Computed values

Calculations on orthorhombic SrPtGa (Pnma) with DFT-r2SCAN yield a volume of 21.9 Å³ per atom. Calculations on tetragonal Ca2Ga7Al (P-4m2) with DFT-r2SCAN yield a volume of 19.8 Å³ per atom.